{"formula": "SrPtAgGa2", "sg": "P4/nmm", "xc": "DFT-r2SCAN", "remark": "metallic, and in good metals electrons carry most of the heat", "bulk over shear modulus": 3.83, "longitudinal sound speed [km/s]": 3.63, "transverse sound speed [km/s]": 1.60, "mean sound speed [km/s]": 1.80, "Debye temperature [K]": 195, "minimum lattice thermal conductivity [W/(m K)]": 0.50}
{"formula": "MoPa2PbO8", "sg": "Cmmm", "xc": "DFT-r2SCAN", "mean Bader charge (Pb) [e]": 1.47, "mean Bader charge (Pa) [e]": 2.96, "mean Bader charge (Mo) [e]": 2.34, "mean Bader charge (O) [e]": -1.22}
{"formula": "Ru4TiSc3", "sg": "P4/mmm", "xc": "DFT-r2SCAN", "colour CIELAB (L*)": 74, "colour CIELAB (a*)": 0.00, "colour CIELAB (b*)": -1, "colour CIELAB (C*)": 1}
{"formula": "CuNaKP", "sg": "P2_1/m", "xc": "DFT-HSE06", "theoretical band gap [eV]": 1.50}